Compound, Case, Functional, Remark, log10 k_fwd (s⁻¹) at 200 °C, log10 k_fwd (s⁻¹) at 300 °C, log10 k_fwd (s⁻¹) at 400 °C, "log₁₀(k_−1/s⁻¹), reverse step, per site with θ = 1 for each reacting adsorbate, T = 300 °C"
SiH3CH3* → SiH2CH3* + H* on Co/Si-terminated CoSi(100) with 6.8 preadsorbed CH3 per nm², A = 1.17 nm², harmonic transition-state theory on r2SCAN+rVV10//rev-vdW-DF2, "the same calculation in rev-vdW-DF2 missed its lab check on clean surfaces' barriers; the layer rearranges into a higher form than its reference, and a lower one may exist; the slab's lower magnetic state isn't used", 11.7, 12.1, 12.4, 9.1